First-principles data

1. Sr3PtCd5 in C2: DFT (r2SCAN) mass density 6.86 g/cm^3, cohesion energy 2.28 eV per atom, density of states at the Fermi level 0.59 per eV per atom